Crystal	Symmetry	observed	Method	Formation enthalpy [eV/atom]
Au1 Mg3 N1	Pm$\bar{3}$m	-	rev-vdW-DF2	-0.6
CaY<sub>2</sub>SnC	P4/mmm	-	r²SCAN	-0.7
tetragonal InTe	-	formation enthalpy = -17.2 kcal/mol, or -0.373 eV/atom (298 K)	MS0	-0.2
HfPtGe	P6<sub>3</sub>mc	-	r²SCAN	-0.9